Computed values

[transition-state theory on optB88-vdW//r²SCAN+rVV10 (no better than guessing on published processes)] bare Ru(0001) versus amorphous Al2O3 with 7.2 OH per nm², initial uptake of trimethylaluminium after the inhibitor acetic acid (100 Pa; a layer with a one-molecule gap in each cell wherever it stays), precursor at 10 Pa (remark: r2SCAN+rVV10 missed its lab check on sticking probabilities; first steps on ideal surfaces, not a film's selectivity; one patch of a glass that a learned potential made; the slab has a lower form; this approach missed its lab check on selectivity; uptake on Al2O3 is rough; uptake on Ru(0001) is rough): log10 of the uptake rate on Ru(0001) over that on Al2O3 (150 °C) = -1.1